DFT results

compound  symmetry  functional  result  observed
Al2SiSe  I-42d  hybrid DFT (HSE06)  C44 44.91 GPa; VRH Poisson's ratio 0.269; polycrystalline longitudinal sound velocity 6.293 km s⁻¹; polycrystalline shear wave velocity 3.539 km s⁻¹; θD^el 410.1 K  -
LaInSe2  R-3m  DFT-PBEsol  C44 24.96 GPa; VRH Poisson's ratio 0.281; polycrystalline longitudinal sound velocity 3.387 km s⁻¹; polycrystalline shear wave velocity 1.869 km s⁻¹; θD^el 198.9 K  -
NaMg2AlS4  I-42m  vdW-DF2  C44 30.60 GPa; VRH Poisson's ratio 0.327; polycrystalline longitudinal sound velocity 6.102 km s⁻¹; polycrystalline shear wave velocity 3.095 km s⁻¹; θD^el 359.9 K  -
CuIn2AsS2  I-4m2  MACE-MPA-0+D3(BJ) (machine-learned potential)  C44 30.61 GPa; VRH Poisson's ratio 0.354; polycrystalline longitudinal sound velocity 4.303 km s⁻¹; polycrystalline shear wave velocity 2.045 km s⁻¹; θD^el 238.9 K  -
Rb3K2CuP2  R-3m  DFT (r2SCAN)  C44 5.19 GPa; VRH Poisson's ratio 0.297; polycrystalline longitudinal sound velocity 3.303 km s⁻¹; polycrystalline shear wave velocity 1.775 km s⁻¹; θD^el 188.2 K  -
Y2RuCo  Fm-3m  DFT (r2SCAN)  C44 44.10 GPa; VRH Poisson's ratio 0.292; polycrystalline longitudinal sound velocity 4.919 km s⁻¹; polycrystalline shear wave velocity 2.666 km s⁻¹; θD^el 331.8 K  -
TiTaGe  P-62m  MACE-MPA-0 (machine-learned potential)  C44 126.5 GPa; VRH Poisson's ratio 0.286; polycrystalline longitudinal sound velocity 5.600 km s⁻¹; polycrystalline shear wave velocity 3.063 km s⁻¹; θD^el 402.7 K  -
α-TeO2  P41212  MACE-MPA-0 (machine-learned potential)  C44 29.68 GPa; VRH Poisson's ratio 0.223  C44 26.68 GPa (tetragonal, single crystal, 298 K), Poisson's ratio 0.314 (tetragonal, 298 K, Hill average from single-crystal constants, ultrasonic pulse)
SrNi2Ge  R-3m  PET-OMat-S (machine-learned potential)  C44 14.54 GPa; VRH Poisson's ratio 0.308; polycrystalline longitudinal sound velocity 4.291 km s⁻¹; polycrystalline shear wave velocity 2.258 km s⁻¹; θD^el 279.8 K  -
ordered NbW0.2Mo0.8  P4/mmm  DFT-PBEsol  C44 67.09 GPa; VRH Poisson's ratio 0.336; polycrystalline longitudinal sound velocity 5.788 km s⁻¹; polycrystalline shear wave velocity 2.878 km s⁻¹; θD^el 378.9 K  -
CaPdAuAg  I-4m2  PET-OMat-S (machine-learned potential)  C44 44.64 GPa; VRH Poisson's ratio 0.314; polycrystalline longitudinal sound velocity 3.610 km s⁻¹; polycrystalline shear wave velocity 1.879 km s⁻¹; θD^el 233.7 K  -
TaZn8  I4/mmm  PET-OMat-S (machine-learned potential)  C44 39.29 GPa; VRH Poisson's ratio 0.387; polycrystalline longitudinal sound velocity 3.693 km s⁻¹; polycrystalline shear wave velocity 1.588 km s⁻¹; θD^el 216.1 K  -